{"formula": "theta-Al2O3", "case": "interstitial hydrogen adjacent to the aluminum vacancy, charge -1, spin 1/2, on the Al site with 4 O at a mean 1.77 Å, about Cs symmetry, nucleus: Al with 6 O at 1.87 to 1.97 Å, part of the defect, 3.56 Å from the atom with the most spin", "xc": "HSE", "remark": "the isotropic part lacks core polarization", "isotropic ²⁷Al HFCC [MHz]": -0.53, "axial part b of the aluminum-27 hyperfine interaction (A∥ = A_iso + 2b) [MHz]": 0.43}
{"formula": "AlN", "case": "titanium incorporated on the aluminum sublattice adjacent to calcium incorporated on the aluminum sublattice, charge -1, spin 1/2, about Cs symmetry, nucleus: Al with 4 N at 1.84 to 1.90 Å, 3.16 Å from the atom with the most spin, mean of 2 alike", "xc": "r²SCAN on HSE06 geometries", "remark": "the isotropic part lacks core polarization", "isotropic ²⁷Al HFCC [MHz]": 10.5, "axial part b of the aluminum-27 hyperfine interaction (A∥ = A_iso + 2b) [MHz]": 0.99}